{"formula": "Ca2Rh3IrSb4", "sg": "P-4m2", "xc": "r²SCAN", "bulk resistivity times mean free path along the axis where the product is largest [×10⁻¹⁶ Ω m²]": 86.6, "spin polarization of the current [%]": -1}
{"formula": "CaAgIn", "sg": "P-62m", "xc": "r²SCAN", "bulk resistivity times mean free path along the axis where the product is largest [×10⁻¹⁶ Ω m²]": 18.6}
{"formula": "Zr4RhCu", "sg": "I422", "xc": "r²SCAN", "bulk resistivity times mean free path along the axis where the product is largest [×10⁻¹⁶ Ω m²]": 16.6}
{"formula": "LaMg7", "sg": "P-6m2", "xc": "r²SCAN", "bulk resistivity times mean free path along the axis where the product is largest [×10⁻¹⁶ Ω m²]": 21.7}